Simulation summary

compound	functional	remark	result
tetragonal SnO(001) on rhombohedral KLaO<sub>2</sub>(10-14)	r2SCAN+rVV10	-	ideal work of separation (W<sub>sep</sub>) 0.30 J/m2; smallest cross-interface atomic separation 3.63 Å; interface dipole (ID) 0.27 eV
Al(001)–fluorite-type SrF<sub>2</sub>(111) interface	r2SCAN+rVV10	this method failed a lab check: a work of adhesion's change between two substrates	separation work 0.40 J/m2; effective work of adhesion min(W<sub>sep</sub>, 2γ_metal) 0.40 J/m2; wetting angle 132 degrees
cubic NbO(100) on tetragonal Ti<sub>5</sub>Si<sub>4</sub>(001)	r2SCAN+rVV10	-	ideal work of separation (W<sub>sep</sub>) 3.72 J/m2; smallest cross-interface atomic separation 2.08 Å; contact potential difference Φ(NbO) − Φ(Ti<sub>5</sub>Si<sub>4</sub>) -0.13 eV
tetragonal Ir<sub>3</sub>Si(101) on fcc Pt(100)	r2SCAN+rVV10	-	ideal work of separation (W<sub>sep</sub>) 4.76 J/m2; smallest cross-interface atomic separation 2.34 Å; contact potential difference Φ(Ir<sub>3</sub>Si) − Φ(Pt) -0.71 eV
orthorhombic Nb<sub>2</sub>C(100) on hexagonal ZrB<sub>2</sub>(10-11)	r2SCAN+rVV10	-	ideal work of separation (W<sub>sep</sub>) 3.09 J/m2; smallest cross-interface atomic separation 2.20 Å; contact potential difference Φ(Nb<sub>2</sub>C) − Φ(ZrB<sub>2</sub>) -0.65 eV
tetragonal TiAl<sub>3</sub>(112) on orthorhombic BaH<sub>2</sub>(100)	r2SCAN+rVV10	this method failed a lab check: work of separation	ideal work of separation (W<sub>sep</sub>) 1.34 J/m2
tetragonal CaMoO<sub>4</sub>(001) on orthorhombic Sr<sub>2</sub>Sn(100)	r2SCAN+rVV10	-	ideal work of separation (W<sub>sep</sub>) 0.77 J/m2; smallest cross-interface atomic separation 2.47 Å; interface dipole (ID) 1.62 eV
orthorhombic Ag<sub>5</sub>SbS<sub>4</sub>(110) on rhombohedral GeSb<sub>2</sub>Te<sub>4</sub>(0001)	r2SCAN+rVV10	-	ideal work of separation (W<sub>sep</sub>) 0.27 J/m2; smallest cross-interface atomic separation 2.93 Å; interface dipole (ID) 0.18 eV
ZrSi2-type HfGe<sub>2</sub>(010) on tetragonal Ba<sub>3</sub>In<sub>2</sub>O<sub>6</sub>(001)	r2SCAN+rVV10	this method failed a lab check: work of separation	ideal work of separation (W<sub>sep</sub>) 1.83 J/m2
monoclinic Ir<sub>4</sub>Si<sub>5</sub>(100) on monoclinic NbTe<sub>2</sub>(20-1)	r2SCAN+rVV10	-	ideal work of separation (W<sub>sep</sub>) 1.13 J/m2; smallest cross-interface atomic separation 2.59 Å; contact potential difference Φ(Ir<sub>4</sub>Si<sub>5</sub>) − Φ(NbTe<sub>2</sub>) -0.39 eV
hexagonal GaN(11-20) on tetragonal SnO(001)	r2SCAN+rVV10	-	ideal work of separation (W<sub>sep</sub>) 0.80 J/m2; smallest cross-interface atomic separation 2.78 Å; interface dipole (ID) 1.19 eV
Bi(0001)–B-terminated aluminium diboride-type ZrB<sub>2</sub>(0001) interface	r2SCAN+rVV10	-	separation work 1.55 J/m2; wetting angle 0 degrees; interfacial distance 2.19 Å
Pm-3m LiTl(100) on P3121 GeO2(10-11)	r2SCAN+rVV10	this method failed a lab check: work of separation	ideal work of separation (W<sub>sep</sub>) 2.44 J/m2
Ba(110) on TaN-ended Ta2N(−12−11) (ε-Fe2N structure)	r2SCAN+rVV10	-	separation work 1.62 J/m2; effective work of adhesion min(W<sub>sep</sub>, 2γ_metal) 0.80 J/m2; wetting angle 0 degrees; interfacial distance 2.83 Å
loellingite FeAs<sub>2</sub>(010) on mullite-type Bi<sub>2</sub>Al<sub>4</sub>O<sub>9</sub>(010)	r2SCAN+rVV10	-	ideal work of separation (W<sub>sep</sub>) 0.37 J/m2; smallest cross-interface atomic separation 1.72 Å; interface dipole (ID) 0.96 eV
monoclinic TaS<sub>3</sub>(10-1) on tetragonal TaO<sub>2</sub>(110)	r2SCAN+rVV10	-	ideal work of separation (W<sub>sep</sub>) 0.72 J/m2; smallest cross-interface atomic separation 2.36 Å